Within one-shot HSE06 on r2SCAN+rVV10 orbitals and geometries, an unsupported (101) nanosheet comprising 6 cationic layers of t-HfO$_{2}$ (P42/nmc) (indexed on a 3.6 × 3.6 × 5.2 Å cell, bare, doped with 1 La for Hf and 1 F for O per 45 Å² cell, dopants in the second cation layer) (remark: the same calculation in r2SCAN+rVV10 missed its lab check; the doped film is only metastable; the doped film is only metastable with the dopants in the middle) is found to have a relative energy of La at this site vs. the film center (negative if more stable here) of -0.558 eV per La.
a free-standing (-111) film of 6 cation layers cut from monoclinic (P21/c) Hf0.5Zr0.5O2 (Hf and Zr in alternate planes, bare, doped with 2 La for Hf and 1 O vacancy per 44 Å² cell, dopants in the outermost cation layer) was studied in PBEsol on r2SCAN+rVV10 geometries (remark: the same calculation in r2SCAN+rVV10 missed its lab check), where its relative energy of La at this site vs. the film center (negative if more stable here) equals -1.427 eV per La.